| Formula | Space group | Case | Theory | Remark | Defect formation energy [eV] |
|---|---|---|---|---|---|
| UAsS | I4/mmm | neutral As vacancy, 30-atom cell, from the pure elements | DFT (PBEsol) | - | 0.89 |
| Sn$_{2}$CdMg$_{3}$O$_{8}$ | No. 44 | neutral antisite cadmium on the magnesium sublattice (6-fold site), pure-element reservoirs, 28-atom supercell | LAK | doubtful: it includes the strain energy of another functional's geometry | 4.02 |
| ZrHfSSe$_{3}$ | No. 164 | neutral antisite sulfur on the selenium sublattice (site 3 of 3), pure-element reservoirs, 48-atom supercell | rVV10 | - | -0.60 |
| Sr2CaGa2Ge2 | Immm | neutral Ca vacancy, 35-atom cell, from the pure elements | PET-OMat-S (machine-learned potential) | - | 2.22 |